Simulation summary

## tetragonal Ni₂BaAs₂, -2% uniaxial strain along [001]
MACE-MPA-0 (machine-learned potential) results
energy relative to the unstrained cell: 1.093 meV/atom
uniaxial stress, positive in tension: -0.878 GPa

## PdFe₂ intermetallic in Immm, orthorhombic
PET-OMat-S (machine-learned potential) results
remark: doubtful: it relaxed to a cell whose proportions differ from the given one's by over 8%
formation energy: 0.02 eV/atom

## V2GeSi3 in C2
r²SCAN results
mean distance from the V site to its 10 nearest neighbours: 2.604 Å

## Hf₂NiCu intermetallic in Amm2, orthorhombic, -0.5% biaxial strain in the (001) plane
GGA-PBEsol results
longest distance from Cu to its first shell of neighbours: 2.747 Å